First-principles data

scalar-relativistic ωB97M-V predicts that the boron–molybdenum neutral-atom pair in isolation (state: lowest found, energy reference: free atoms) (remark: not checked against measurements) has an interaction energy (0.9 Å apart) of 56.30 eV, an interaction energy (1 Å apart) of 32.64 eV, an interaction energy (1.1 Å apart) of 18.56 eV, an interaction energy (1.2 Å apart) of 9.879 eV, an interaction energy (1.3 Å apart) of 4.349 eV and an interaction energy (1.4 Å apart) of 1.081 eV.
scalar-relativistic ωB97M-V predicts that the neon–technetium neutral-atom pair in isolation (state: lowest found, energy reference: free atoms) (remark: not checked against measurements) has an interaction energy (0.2 Å apart) of 8128.3 eV, an interaction energy (0.25 Å apart) of 5042.0 eV, an interaction energy (0.3 Å apart) of 3282.2 eV, an interaction energy (0.35 Å apart) of 2241.5 eV, an interaction energy (0.4 Å apart) of 1597.0 eV and an interaction energy (0.45 Å apart) of 1172.0 eV.
scalar-relativistic PBE0 gives the ruthenium–indium neutral-atom pair in isolation (state: lowest found, energy reference: free atoms) (remark: not checked against measurements) an interaction energy (0.8 Å apart) of 592.2 eV, an interaction energy (0.9 Å apart) of 363.6 eV, an interaction energy (1 Å apart) of 233.0 eV, an interaction energy (1.1 Å apart) of 152.2 eV, an interaction energy (1.2 Å apart) of 99.87 eV and an interaction energy (1.3 Å apart) of 65.49 eV.
scalar-relativistic CCSD(T) gives an isolated pair of neutral Be and Ga atoms (lowest electronic state found, relative to the separate atoms) (remark: not checked against measurements) an interaction energy (0.1 Å apart) of 8753.8 eV, an interaction energy (0.125 Å apart) of 6090.3 eV, an interaction energy (0.15 Å apart) of 4421.5 eV, an interaction energy (0.2 Å apart) of 2515.8 eV, an interaction energy (0.25 Å apart) of 1547.3 eV and an interaction energy (0.3 Å apart) of 1017.9 eV.